Within r2SCAN meta-GGA, orthorhombic Ca₂MgAsP (No. 36) (at 300 K) is found to have a 50% quantile of the κL-weighted phonon frequency distribution of 58 cm-1 and a 90% quantile of the κL-weighted phonon frequency distribution of 147 cm-1. Within r2SCAN meta-GGA, hexagonal Li₂TaNbO₄ (No. 187) (at 300 K) is found to have a 50% quantile of the κL-weighted phonon frequency distribution of 173 cm-1 and a 90% quantile of the κL-weighted phonon frequency distribution of 277 cm-1. monoclinic Cu₂HgSnTe₃Se (No. 8) (at 300 K) was studied in r2SCAN+rVV10, where its 50% quantile of the κL-weighted phonon frequency distribution equals 21 cm-1 and its 90% quantile of the κL-weighted phonon frequency distribution equals 73 cm-1. Ga4SiO8 (C2/m) (at 600 K) was studied in r2SCAN meta-GGA, where its 50% quantile of the κL-weighted phonon frequency distribution equals 87 cm-1 and its 90% quantile of the κL-weighted phonon frequency distribution equals 255 cm-1. orthorhombic BaSbF₅ (No. 57) (at 300 K) was studied in r2SCAN meta-GGA, where its 50% quantile of the κL-weighted phonon frequency distribution equals 31 cm-1 and its 90% quantile of the κL-weighted phonon frequency distribution equals 286 cm-1. Within r2SCAN+U, CaCoFeF6 (P42nm) (at 300 K) is found to have a 50% quantile of the κL-weighted phonon frequency distribution of 65 cm-1 and a 90% quantile of the κL-weighted phonon frequency distribution of 212 cm-1. Within r2SCAN+rVV10, CrPSe4 (C2/m) (at 300 K) is found to have a 50% quantile of the κL-weighted phonon frequency distribution of 36 cm-1 and a 90% quantile of the κL-weighted phonon frequency distribution of 91 cm-1. Within r2SCAN+U, orthorhombic NdMnO₃ (No. 62) (at 300 K) is found to have a 50% quantile of the κL-weighted phonon frequency distribution of 66 cm-1 and a 90% quantile of the κL-weighted phonon frequency distribution of 289 cm-1. tetragonal FeScTeO₆ (No. 102) (at 300 K) was studied in r2SCAN+U, where its 50% quantile of the κL-weighted phonon frequency distribution equals 83 cm-1 and its 90% quantile of the κL-weighted phonon frequency distribution equals 180 cm-1. Within r2SCAN meta-GGA, triclinic BaGa₂SiS₆ (No. 1) (at 600 K) is found to have a 50% quantile of the κL-weighted phonon frequency distribution of 34 cm-1 and a 90% quantile of the κL-weighted phonon frequency distribution of 181 cm-1. Within r2SCAN meta-GGA, Ba2Pd(AsO4)2 (C2/m) (at 600 K) is found to have a 50% quantile of the κL-weighted phonon frequency distribution of 42 cm-1 and a 90% quantile of the κL-weighted phonon frequency distribution of 267 cm-1. Within r2SCAN meta-GGA, rhombohedral YRhF₆ (No. 148) (at 300 K) is found to have a 50% quantile of the κL-weighted phonon frequency distribution of 42 cm-1 and a 90% quantile of the κL-weighted phonon frequency distribution of 161 cm-1.